Compound & Symmetry & System & Functional & Remark & Result \\
\hline
(110)-oriented Sn$_{2}$CaS$_{3}$ surface & I4/mmm & 11.4 Å thick film & hybrid DFT (HSE06) & - & ⟨d$_{NN}$⟩ 2.624 Å; distance between the top and bottom atomic planes of the slab 9.036 Å; minimum distance between any two atoms 2.545 Å \\
CuAg & Cmmm & - & EAM (force field) & without LO-TO splitting & maximum zone-center phonon frequency (no LO-TO splitting) 250 cm^-1 \\